Al_Sn (next to 2 Au and 4 Cu) in AuCu3Sn4 [P2/m] (site fraction 1/16) was studied in GGA-PBE, where its lattice constant a equals 5.203 Å, its lattice constant b equals 4.233 Å, its lattice constant c equals 7.331 Å, its mean distance from the doped site to its 6 nearest neighbours equals 2.658 Å and its change in volume per atom equals -1.383 %.
Within GGA-PBE, BaTiS3 [Pm] is found to have a lattice constant a of 4.894 Å, a lattice constant b of 4.800 Å and a lattice constant c of 4.894 Å.
Ge_Al (site 3 of 3) in ordered MgGa0.5Al1.5O4 [P1] (site fraction 1/6) was studied in r2SCAN meta-GGA, where its lattice constant a equals 3.140 Å, its lattice constant b equals 5.446 Å, its lattice constant c equals 8.574 Å, its mean distance from the doped site to its 6 nearest neighbours equals 2.162 Å and its change in volume per atom equals 2.533 %.
Within GGA-PBEsol, La_Sr in C3HfN6Sr [R3] (site fraction 1/4) is found to have a lattice constant a of 6.441 Å, a lattice constant c of 14.71 Å, a mean distance from the doped site to its 6 nearest neighbours of 2.537 Å and a change in volume per atom of 0.455 %.
Within r2SCAN meta-GGA, Ge substituting for Si (6-fold site) in NbReSi [P-62m] (11.1% Ge) is found to have a lattice constant a of 6.750 Å, a lattice constant c of 3.435 Å, a mean distance from the doped site to its 6 nearest neighbours of 2.572 Å and a change in volume per atom of 1.352 %.
Within PBE+D3(BJ), Na_Mg (next to 6 Br) in ordered MgBr1.5I0.5 [P3m1] (site fraction 1/8) is found to have a lattice constant a of 3.905 Å, a lattice constant c of 12.75 Å, a mean distance from the doped site to its 6 nearest neighbours of 2.838 Å and a change in volume per atom of -0.381 %.
Bi substituting for Te (next to 3 Be and 1 Cd) in BeCd2Te3 [P3m1] (1 in 12) was studied in GGA-PBEsol, where its lattice constant a equals 4.354 Å, its lattice constant c equals 10.97 Å, its mean distance from the doped site to its 4 nearest neighbours equals 2.658 Å and its change in volume per atom equals -0.160 %.
SrMn2As2 [P-3m1] was studied in GGA-PBEsol (remark: not the ground state), where its lattice constant a equals 3.946 Å, its lattice constant c equals 7.269 Å, its density equals 5.885 g/cm³, its mean distance to the nearest neighbour equals 2.505 Å and its shortest distance between two atoms equals 2.363 Å.